First-principles data

Task: estimate the r2SCAN+rVV10 result for monoclinic Ba<sub>4</sub>PN (P2/m).
Answer: Ba 5p orbital occupancy per atom 6.0, Ba 5p-band center vs. E<sub>F</sub> (occupied states) -14.08 eV, P 3p orbital occupancy per atom 4.8, P 3p-band center vs. E<sub>F</sub> (occupied states) -1.98 eV, N 2p orbital occupancy per atom 4.7 and N 2p-band center vs. E<sub>F</sub> (occupied states) -1.83 eV

Q: What does r2SCAN give for PdPt3Zn4 (I4/mmm)?
A: The Pd 4d orbital occupancy per atom is 9.5, the Pd 4d-band center vs. E<sub>F</sub> (occupied states) is -3.22 eV, the Pt 5d orbital occupancy per atom is 9.3, the Pt 5d-band center vs. E<sub>F</sub> (occupied states) is -3.40 eV, the Zn 3d orbital occupancy per atom is 10 and the Zn 3d-band center vs. E<sub>F</sub> (occupied states) is -7.43 eV.

Task: estimate the r2SCAN+rVV10 result for VSe3 (P21/m).
Answer: V 3d orbital occupancy per atom 3.8, V 3d-band center vs. E<sub>F</sub> (occupied states) -2.26 eV, Se 4p orbital occupancy per atom 4.3 and Se 4p-band center vs. E<sub>F</sub> (occupied states) -3.51 eV

Q: What does r2SCAN+rVV10 give for orthorhombic calcium aluminum antimonide (Ca<sub>5</sub>Al<sub>2</sub>Sb<sub>6</sub>) (Pbam)?
A: The Al 3p orbital occupancy per atom is 2.1, the Sb 5s orbital occupancy per atom is 1.7, the normalized first moment of the occupied Sb 5s projected density of states about the VBM is -9.18 eV, the Sb 5p orbital occupancy per atom is 4.3 and the normalized first moment of the occupied Sb 5p projected density of states about the VBM is -2.25 eV.

Task: estimate the r2SCAN result for Rb5UO6 (C2/m).
Answer: Rb 4p orbital occupancy per atom 5.9, normalized first moment of the occupied Rb 4p projected density of states about the VBM -10.01 eV, U 6d orbital occupancy per atom 1.8, normalized first moment of the occupied U 6d projected density of states about the VBM -2.55 eV, U 5f orbital occupancy per atom 2.5 and normalized first moment of the occupied U 5f projected density of states about the VBM -1.53 eV

Task: estimate the r2SCAN result for monoclinic gallium zirconium fluoride (GaZrF<sub>5</sub>) (P2<sub>1</sub>/c).
Answer: F 2p orbital occupancy per atom 5.5 and normalized first moment of the occupied F 2p projected density of states about the VBM -4.59 eV

Q: What does r2SCAN give for orthorhombic MnFe<sub>6</sub>Al<sub>5</sub> intermetallic (Cmmm)?
A: The Mn 3d orbital occupancy per atom is 5.7, the Mn 3d-band center vs. E<sub>F</sub> (occupied states) is -2.55 eV, the Fe 3d orbital occupancy per atom is 6.9, the Fe 3d-band center vs. E<sub>F</sub> (occupied states) is -2.48 eV, the Al 3p orbital occupancy per atom is 2.5 and the Al 3p-band center vs. E<sub>F</sub> (occupied states) is -3.94 eV.

Q: What does r2SCAN+U give for trigonal Mn<sub>13</sub>FeSi<sub>2</sub>O<sub>22</sub> (P-3m1)?
A: The Mn 3d orbital occupancy per atom is 5.0, the Mn 3d-band center vs. E<sub>F</sub> (occupied states) is -4.02 eV, the Fe 3d orbital occupancy per atom is 5.7, the Fe 3d-band center vs. E<sub>F</sub> (occupied states) is -6.76 eV, the Si 3p orbital occupancy per atom is 0.9 and the Si 3p-band center vs. E<sub>F</sub> (occupied states) is -6.61 eV.

Q: What does r2SCAN give for tetragonal strontium iridium nitride (SrIrN) (P4<sub>2</sub>/mmc)?
A: The Ir 5d orbital occupancy per atom is 7.7, the Ir 5d-band center vs. E<sub>F</sub> (occupied states) is -2.51 eV, the N 2p orbital occupancy per atom is 4.2 and the N 2p-band center vs. E<sub>F</sub> (occupied states) is -4.86 eV.

Q: What does r2SCAN+rVV10 give for triclinic C<sub>18</sub>H<sub>16</sub>F<sub>4</sub>N<sub>2</sub> (P-1)?
A: The C 2p orbital occupancy per atom is 2.8, the normalized first moment of the occupied C 2p projected density of states about the VBM is -4.80 eV, the H 1s orbital occupancy per atom is 0.7, the normalized first moment of the occupied H 1s projected density of states about the VBM is -5.14 eV, the N 2p orbital occupancy per atom is 3.5 and the normalized first moment of the occupied N 2p projected density of states about the VBM is -2.74 eV.

Q: What does r2SCAN give for hexagonal Y<sub>4</sub>ZnC<sub>2</sub>S (P-6m2)?
A: The Y 4d orbital occupancy per atom is 1.9, the Zn 3d orbital occupancy per atom is 10, the Zn 3d-band center vs. E<sub>F</sub> (occupied states) is -7.18 eV, the C 2p orbital occupancy per atom is 3.4, the C 2p-band center vs. E<sub>F</sub> (occupied states) is -1.58 eV and the S 3p orbital occupancy per atom is 4.8.

Task: estimate the r2SCAN result for Sr2MgOsO6 (I4/m).
Answer: Os 5d orbital occupancy per atom 5.0, Os 5d-band center vs. E<sub>F</sub> (occupied states) -5.59 eV, O 2p orbital occupancy per atom 5.1 and O 2p-band center vs. E<sub>F</sub> (occupied states) -3.70 eV

Task: estimate the r2SCAN+rVV10 result for monoclinic lead tin chloride (Pb<sub>5</sub>SnCl<sub>12</sub>) (C2/m).
Answer: Pb 6s orbital occupancy per atom 2.0, normalized first moment of the occupied Pb 6s projected density of states about the VBM -6.54 eV, Pb 6p orbital occupancy per atom 1.2, Sn 5s orbital occupancy per atom 2.0, normalized first moment of the occupied Sn 5s projected density of states about the VBM -4.34 eV and Sn 5p orbital occupancy per atom 1.3

Q: What does r2SCAN+rVV10 give for rhombohedral sodium uranium zirconium telluride (Na<sub>4</sub>UZr<sub>3</sub>Te<sub>8</sub>) (R-3m)?
A: The U 6d orbital occupancy per atom is 2.5, the U 5f orbital occupancy per atom is 3.1, the U 5f-band center vs. E<sub>F</sub> (occupied states) is -0.97 eV, the Zr 4d orbital occupancy per atom is 2.9, the Zr 4d-band center vs. E<sub>F</sub> (occupied states) is -2.84 eV and the Te 5s orbital occupancy per atom is 1.7.

Q: What does r2SCAN give for tetragonal UMnGa<sub>5</sub> intermetallic (P4/mmm)?
A: The U 6d orbital occupancy per atom is 3.2, the U 6d-band center vs. E<sub>F</sub> (occupied states) is -3.17 eV, the U 5f orbital occupancy per atom is 2.9, the U 5f-band center vs. E<sub>F</sub> (occupied states) is -0.76 eV, the Mn 3d orbital occupancy per atom is 5.7 and the Mn 3d-band center vs. E<sub>F</sub> (occupied states) is -2.37 eV.

Q: What does r2SCAN give for Cu4AuSb (F-43m)?
A: The Sb 5p orbital occupancy per atom is 3.6 and the Sb 5p-band center vs. E<sub>F</sub> (occupied states) is -4.41 eV.

Q: What does r2SCAN+U give for rhombohedral Ce<sub>2</sub>SF<sub>4</sub> (R-3m)?
A: The F 2p orbital occupancy per atom is 5.5 and the normalized first moment of the occupied F 2p projected density of states about the VBM is -5.61 eV.

Task: estimate the r2SCAN result for orthorhombic Ca<sub>3</sub>Zn<sub>2</sub>Ga<sub>2</sub> intermetallic (Pbcm).
Answer: Zn 3d orbital occupancy per atom 10, Zn 3d-band center vs. E<sub>F</sub> (occupied states) -7.52 eV, Ga 4s orbital occupancy per atom 1.6, Ga 4s-band center vs. E<sub>F</sub> (occupied states) -6.12 eV, Ga 4p orbital occupancy per atom 3.6 and Ga 4p-band center vs. E<sub>F</sub> (occupied states) -1.80 eV

Task: estimate the r2SCAN+rVV10 result for trigonal ordered W<sub>0.25</sub>Mo<sub>0.75</sub>Te<sub>0.5</sub>Se<sub>1.5</sub> (P3m1).
Answer: W 5d orbital occupancy per atom 5.0, normalized first moment of the occupied W 5d projected density of states about the VBM -3.39 eV, Mo 4d orbital occupancy per atom 5.3, normalized first moment of the occupied Mo 4d projected density of states about the VBM -2.97 eV, Te 5s orbital occupancy per atom 1.8 and normalized first moment of the occupied Te 5s projected density of states about the VBM -11.37 eV

Task: estimate the r2SCAN result for orthorhombic KNaNbOF<sub>5</sub> (Pna2<sub>1</sub>).
Answer: F 2p orbital occupancy per atom 5.6 and normalized first moment of the occupied F 2p projected density of states about the VBM -2.09 eV

Task: estimate the r2SCAN result for tetragonal Ta<sub>3</sub>Mn<sub>4</sub>Ga intermetallic (P4/mmm).
Answer: Ta 5d orbital occupancy per atom 4.0, Ta 5d-band center vs. E<sub>F</sub> (occupied states) -2.81 eV, Mn 3d orbital occupancy per atom 5.8, Mn 3d-band center vs. E<sub>F</sub> (occupied states) -2.41 eV, Ga 4s orbital occupancy per atom 1.2 and Ga 4s-band center vs. E<sub>F</sub> (occupied states) -7.29 eV

Task: estimate the r2SCAN+rVV10 result for triclinic C<sub>16</sub>H<sub>8</sub>Cl<sub>2</sub>Cu<sub>2</sub>N<sub>4</sub>O<sub>2</sub> (P-1).
Answer: Cu 3d orbital occupancy per atom 9.7, normalized first moment of the occupied Cu 3d projected density of states about the VBM -1.00 eV, C 2p orbital occupancy per atom 2.4, normalized first moment of the occupied C 2p projected density of states about the VBM -6.39 eV, O 2p orbital occupancy per atom 4.6 and normalized first moment of the occupied O 2p projected density of states about the VBM -4.71 eV

Q: What does r2SCAN+rVV10 give for Ca4LaY3Se8 (R-3m)?
A: The La 5d orbital occupancy per atom is 2.3, the La 4f orbital occupancy per atom is 0.2, the La 4f-band center vs. E<sub>F</sub> (occupied states) is -3.03 eV, the Y 4d orbital occupancy per atom is 2.1, the Se 4p orbital occupancy per atom is 4.9 and the Se 4p-band center vs. E<sub>F</sub> (occupied states) is -4.71 eV.

Task: estimate the r2SCAN result for tetragonal TaVMn<sub>2</sub>Fe<sub>2</sub>Ge<sub>2</sub> (P-4m2).
Answer: Ta 5d orbital occupancy per atom 4.2, Ta 5d-band center vs. E<sub>F</sub> (occupied states) -3.16 eV, V 3d orbital occupancy per atom 3.9, V 3d-band center vs. E<sub>F</sub> (occupied states) -2.31 eV, Mn 3d orbital occupancy per atom 5.8 and Mn 3d-band center vs. E<sub>F</sub> (occupied states) -2.73 eV

Q: What does r2SCAN+U give for triclinic HgCr<sub>2</sub>(P<sub>2</sub>O<sub>7</sub>)<sub>2</sub> (P-1)?
A: The Hg 5d orbital occupancy per atom is 9.9, the normalized first moment of the occupied Hg 5d projected density of states about the VBM is -6.12 eV, the Cr 3d orbital occupancy per atom is 4.0, the normalized first moment of the occupied Cr 3d projected density of states about the VBM is -2.53 eV, the P 3p orbital occupancy per atom is 1.1 and the normalized first moment of the occupied P 3p projected density of states about the VBM is -6.35 eV.

Q: What does r2SCAN give for tetragonal lanthanum gallium germanide (LaGa<sub>2</sub>Ge) (P4/mmm)?
A: The Ga 4p orbital occupancy per atom is 1.8, the Ga 4p-band center vs. E<sub>F</sub> (occupied states) is -3.06 eV, the Ge 4s orbital occupancy per atom is 1.4, the Ge 4s-band center vs. E<sub>F</sub> (occupied states) is -7.89 eV, the Ge 4p orbital occupancy per atom is 2.5 and the Ge 4p-band center vs. E<sub>F</sub> (occupied states) is -2.47 eV.

Task: estimate the r2SCAN result for TiV3Ga2 (C2/m).
Answer: Ga 4p orbital occupancy per atom 2.6 and Ga 4p-band center vs. E<sub>F</sub> (occupied states) -2.98 eV

Q: What does r2SCAN give for tetragonal zirconium aluminum germanide (ZrAl<sub>2</sub>Ge) (I4/mmm)?
A: The Ge 4p orbital occupancy per atom is 2.6 and the Ge 4p-band center vs. E<sub>F</sub> (occupied states) is -4.00 eV.

Task: estimate the r2SCAN result for tetragonal GdRh<sub>2</sub>B<sub>2</sub>C (I4/mmm).
Answer: B 2p orbital occupancy per atom 2.4, B 2p-band center vs. E<sub>F</sub> (occupied states) -4.49 eV, C 2p orbital occupancy per atom 3.3 and C 2p-band center vs. E<sub>F</sub> (occupied states) -4.21 eV

Q: What does r2SCAN give for monoclinic hafnium carbide (Hf<sub>6</sub>C<sub>5</sub>) (C2/m)?
A: The Hf 5d orbital occupancy per atom is 2.8, the C 2p orbital occupancy per atom is 3.4 and the C 2p-band center vs. E<sub>F</sub> (occupied states) is -3.24 eV.

Q: What does r2SCAN give for monoclinic neodymium cobalt germanide (Nd<sub>2</sub>CoGe<sub>2</sub>) (C2/m)?
A: The Ge 4p orbital occupancy per atom is 3.0 and the Ge 4p-band center vs. E<sub>F</sub> (occupied states) is -2.47 eV.

Task: estimate the r2SCAN result for rhombohedral LiBa<sub>3</sub>SbO<sub>6</sub> (R-3c).
Answer: O 2p orbital occupancy per atom 5.3 and normalized first moment of the occupied O 2p projected density of states about the VBM -1.40 eV